Simulation summary

CdBaO2 [P3_121]; HSE06; calculated smallest direct gap 3.024 eV